DFT results

Crystal; Symmetry; System; Functional; Result
TiIr3O8; C2/m; +1.2% uniaxial strain along [010]; SevenNet-l3i5 (machine-learned potential); atomic volume 11 Å^3/atom
ordered Cd₀.₅Zn₀.₅S₀.₇₅Se₀.₂₅; R3m; -; PBEsol; directionally averaged hole effective mass (harmonic mean) 0.303 m_e